| formula | space group | case | method | remark | result |
|---|---|---|---|---|---|
| WMo3S6Se2 | P3m1 | W_Mo× defect (site 2 of 3), periodic cell with 36 atoms | DFT (PBE) | - | calculated widest gap in the density of states around EF 0.372 eV; calculated energy gap between occupied and unoccupied states 0.372 eV |
| InN | F-43m | (110) surface, 3.6 Å film | DFT-LDA | doubtful: it includes the strain energy of another functional's geometry | surface energy 1.3 J/m2 |
| shandite Ni3Pb2S2 | - | In_Pb defect (8-fold site), substitution level 1/8 | r2SCAN meta-GGA | - | unit cell dimension a 5.598 Å; cell length c 13.61 Å; ⟨d⟩ from the doped site to its 8 NNs 2.800 Å; relative change in volume per atom -0.932 % |
| LaIrSi3 | I4mm | (1 0 0) facet, 6.4-Å-thick slab | DFT (PBE) | - | mean nearest-neighbour distance 2.536 Å; distance between the top and bottom atomic planes of the slab 4.420 Å; min. internuclear distance 2.319 Å |
| Pb5Se3Te2 | C2/m | (1 0 0) facet, 19.1-Å-thick slab | vdW-DF | - | calculated direct band gap 0.925 eV |
| GaInO3 | R-3 | (0001) facet, 14.1-Å-thick slab | DFT-LDA | - | electron affinity 4.8 eV |
| PbFCl | Pmmn | O_F defect, -2% (100) epitaxial strain, dopant fraction 1/8 | DFT (PBEsol) | - | total spin moment per cell 1 μ_B; maximum local spin moment 0.340 μ_B |
| Ge3Sn3N8 | Pm | - | MACE-MPA-0 (machine-learned potential) | - | bulk modulus B0 146 GPa |